SnHgNa2Se4 (I-42m) by PBEsol => bulk modulus 27 GPa
Zn4P6N12S (I-43m) by HSE06 => lattice constant a 8.179 Å, density 3.930 g/cm³, mean distance to the nearest neighbour 1.727 Å [observed: a = 8.204 Å (cubic), density = 3.86 g/cm³ (cubic, X-ray density from lattice parameter)]
manganese disulfide (P6_3mc), -2.4% isotropic strain within the (0001) plane by optPBE-vdW (remark: doubtful) => energy relative to the unstrained cell 7.118 meV/atom
HfSn3O8 (C222) by PBEsol => volume 13.8 Å³/atom
Pt5PdCo6 (Immm), +1.6% biaxial strain in the (001) plane by PET-OMat-S (machine-learned potential) => mean in-plane stress, positive in tension 3.465 GPa
SnPt3 (Fm-3m) by r2SCAN (remark: doubtful: the cell is unstable against strain in DFT) => elastic constant C11 189.2 GPa, elastic constant C12 225.8 GPa, elastic constant C44 69.13 GPa
O3-RhNaO2 by r2SCAN => formation energy -1.40 eV/atom
Mo2W2Se3Te5 (Cm), pressure: 8 GPa by r2SCAN+rVV10 => lattice constant a 26.46 Å, lattice constant b 3.362 Å, lattice constant c 5.818 Å, density 9.435 g/cm³, mean distance to the nearest neighbour 2.584 Å, shortest distance from Mo to its first shell of neighbours 2.521 Å
GaNiSc (P-62m) by r2SCAN => density 6.223 g/cm³, mean distance to the nearest neighbour 2.561 Å, lattice constant a 6.794 Å, lattice constant c 3.471 Å, mean distance from the Ni site to its 9 nearest neighbours 2.622 Å
ZnCdSeTe (R3m) by evGW@r2SCAN => calculated band gap 1.06 eV
In3Al2P2N2As (Pm), +1% uniaxial strain along [001] by PBEsol => energy relative to the unstrained cell 0.742 meV/atom, uniaxial stress, positive in tension 1.290 GPa
AlGaCu2Se4 (Aem2), +1.2% isotropic strain within the (001) plane by HSE06 => calculated smallest direct gap 0.862 eV
Rb3ClBr2 (P-3m1) by LDA => volume 35.7 Å³/atom
lutetium fluoride (Pm-3m), uniaxially strained by +2.4% along [001] by MACE-MPA-0 (machine-learned potential) => volume 19.6 Å³/atom
Al6Zn2Fe (P-62m) by rMS-RPBEl => density of states within about 0.2 eV of the Fermi level 0.394 states/eV per atom
LuScSi2 (Amm2) by PBEsol (remark: without LO-TO splitting) => highest zone-center phonon 386 cm-1